Simulation summary

We ran r²SCAN on InO(OH) in Pmn21 (at 300 K) and found that its frequency below which heat is carried (50%) is 74 cm-1 and its frequency below which heat is carried (90%) is 161 cm-1. We ran r²SCAN on CeFeGe3 in I4mm, No. 107 and found that its highest mode slope is 6.9 cm-1/GPa, its highest mode Gruneisen parameter is 1.56 and its bulk modulus is 69 GPa.